Crystal, Symmetry, System, Method, Remark, Result
α-aluminum oxide, #167, "complex of a substitutional hafnium impurity at the aluminum site and a substitutional nitrogen impurity at the oxygen site (Hf_Al–N_O), minimum-energy configuration at every charge state", DD-r2SCAN, not checked against measurements, lowest principal value of the elastic dipole (positive if it expands the crystal) (charge 0) 18.2 eV; middle principal value of the elastic dipole (positive if it expands the crystal) (charge 0) 22.1 eV; highest principal value of the elastic dipole (positive if it expands the crystal) (charge 0) 23.9 eV
argutite (germania), -, "substitutional niobium impurity at the germanium site (Nb_Ge), minimum-energy configuration at every charge state", HSE06, not checked against measurements, "lowest principal value of the elastic dipole (positive if it expands the crystal) (charge +1, Fermi level at the valence band top) 9.5 eV; middle principal value of the elastic dipole (positive if it expands the crystal) (charge +1, Fermi level at the valence band top) 11.3 eV; highest principal value of the elastic dipole (positive if it expands the crystal) (charge +1, Fermi level at the valence band top) 14.6 eV"
monoclinic hafnia, #14, "interstitial iron (Feᵢ), minimum-energy configuration at every charge state", HSE06, the supercell may bias an open shell's anisotropy; not checked against measurements, "lowest principal value of the elastic dipole (positive if it expands the crystal) (charge +3, Fermi level at the valence band top) 3.1 eV; middle principal value of the elastic dipole (positive if it expands the crystal) (charge +3, Fermi level at the valence band top) 11.6 eV; highest principal value of the elastic dipole (positive if it expands the crystal) (charge +3, Fermi level at the valence band top) 18.4 eV"
beta-gallium(III) oxide, #12, "complex of a substitutional iron impurity at the gallium site and a substitutional lithium impurity at the gallium site (Fe_Ga–Li_Ga), minimum-energy configuration at every charge state", DD-r2SCAN, the supercell may bias an open shell's anisotropy; not checked against measurements, "lowest principal value of the elastic dipole (positive if it expands the crystal) (charge -2, Fermi level at the valence band top) 5.7 eV; middle principal value of the elastic dipole (positive if it expands the crystal) (charge -2, Fermi level at the valence band top) 6.3 eV; highest principal value of the elastic dipole (positive if it expands the crystal) (charge -2, Fermi level at the valence band top) 7.6 eV"
periclase (magnesia), -, "complex of a substitutional titanium impurity at the magnesium site and an oxygen vacancy (Ti_Mg–V_O), minimum-energy configuration at every charge state", r2SCAN, the supercell may bias an open shell's anisotropy; not checked against measurements, "lowest principal value of the elastic dipole (positive if it expands the crystal) (charge -1, Fermi level at the valence band top) 4.9 eV; middle principal value of the elastic dipole (positive if it expands the crystal) (charge -1, Fermi level at the valence band top) 10.4 eV; highest principal value of the elastic dipole (positive if it expands the crystal) (charge -1, Fermi level at the valence band top) 10.4 eV"
wurtzite gallium(III) nitride, -, "complex of a substitutional scandium impurity at the gallium site and interstitial nitrogen (Sc_Ga–Nᵢ), minimum-energy configuration at every charge state", HSE06, not checked against measurements, lowest principal value of the elastic dipole (positive if it expands the crystal) (charge 0) 13.9 eV; middle principal value of the elastic dipole (positive if it expands the crystal) (charge 0) 17.4 eV; highest principal value of the elastic dipole (positive if it expands the crystal) (charge 0) 27.7 eV
monoclinic zirconium dioxide, -, "complex of a substitutional carbon impurity at the oxygen site and a substitutional yttrium impurity at the zirconium site (C_O–Y_Zr), minimum-energy configuration at every charge state", r2SCAN, the supercell may bias an open shell's anisotropy; not checked against measurements, "lowest principal value of the elastic dipole (positive if it expands the crystal) (charge +2, Fermi level at the valence band top) -1.9 eV; middle principal value of the elastic dipole (positive if it expands the crystal) (charge +2, Fermi level at the valence band top) 9.4 eV; highest principal value of the elastic dipole (positive if it expands the crystal) (charge +2, Fermi level at the valence band top) 11.0 eV"
hexagonal La2O3, P-3m1, "Y on La's site next to Y on La's site, in its lowest form at each charge", r2SCAN, the supercell may bias an open shell's anisotropy; not checked against measurements, "lowest principal value of the elastic dipole (positive if it expands the crystal) (charge +1, Fermi level at the valence band top) -13.1 eV; middle principal value of the elastic dipole (positive if it expands the crystal) (charge +1, Fermi level at the valence band top) -9.2 eV; highest principal value of the elastic dipole (positive if it expands the crystal) (charge +1, Fermi level at the valence band top) -6.0 eV"